Compound & Symmetry & Case & Theory & Remark & Result \\
\hline
4H-SiC & - & chlorine–phosphorus complex (ClC–PSi), 4H polytype, charge 0, Cs symmetry, local vibrational mode: the 3rd highest of 3, mostly of atoms other than the defect's P, in a phonon gap & r2SCAN meta-GGA & - & fraction of the mode's kinetic energy on a C atom 1.81 Å from the defect's P atom (larger fraction of 2 such atoms) 0.24; kinetic energy fraction of the mode localized on the smaller contributor of the 2 C neighbors at 1.81 Å from the defect P 0.23; squared amplitude of the normalized mass-weighted eigenvector on a nearby C atom (larger value of 2 such atoms) 0.10; normalised kinetic energy distribution (KED) weight of the C atom contributing less to the mode out of 2 nearby 0.07; fractional contribution to the mode kinetic energy from a Si neighbour 2.46 Å away from the P of the defect 0.05; fractional contribution to the mode kinetic energy from a Si neighbour 2.48 Å away from the P of the defect 0.04 \\
beta-Ga2O3 & - & carbon–silicon complex (CO–SiGa), charge -1, at a 4-fold site of O and a 4-fold site of Ga, Cs symmetry, local vibrational mode: the 2nd highest of 2 & r2SCAN meta-GGA & may lie within the host's longitudinal optical band & fractional contribution to the mode's kinetic energy from the larger contributor of 2 oxygen atoms 1.69 Å from the defect's silicon 0.35; mode kinetic energy fraction on the defect Si 0.12; fraction of the mode's kinetic energy on a nearby O atom 0.07; proportion of the vibrational mode's kinetic energy carried by an O neighbour 1.69 Å away from the Si of the defect (lesser share of 2 such neighbours) 0.05; mode kinetic energy fraction on the defect C 0.03 \\
HfSiO4 & I4_1/amd & silicon–vacancy complex (SiHf–VHf), charge -4, C2 symmetry, local vibrational mode: the 3rd highest of 3 found about its light atoms, in a phonon gap & r2SCAN meta-GGA & - & mode kinetic energy fraction on the defect Si 0.27; fractional contribution to the mode's kinetic energy from the larger contributor of 2 oxygen atoms 1.67 Å from the defect's silicon 0.15; proportion of the vibrational mode's kinetic energy carried by an O neighbour 1.67 Å away from the Si of the defect (lesser share of 2 such neighbours) 0.15; squared amplitude of the normalized mass-weighted eigenvector on a nearby Si atom (larger value of 2 such atoms) 0.11; normalised kinetic energy distribution (KED) weight of the Si atom contributing less to the mode out of 2 nearby 0.10; angle between the c axis and the displacement of the defect Si atom 87 degrees \\
diamond-cubic Ge & Fd-3m & C on Ge's site next to In on Ge's site, at the measured lattice, charge -1, C3v symmetry, local vibrational mode: the highest of 2, 2-fold degenerate & r2SCAN meta-GGA & - & mode kinetic energy fraction on the defect C 0.93; squared amplitude of the normalized mass-weighted eigenvector on a Ge atom 2.06 Å from the defect C, largest of 3 such values 0.02; fraction of the mode's kinetic energy on a Ge atom 2.06 Å from the defect's C atom (2nd largest fraction among 3 such atoms) 0.02; 3rd largest fractional contribution to the mode kinetic energy among the 3 Ge neighbors 2.06 Å away from the C of the defect 0.02 \\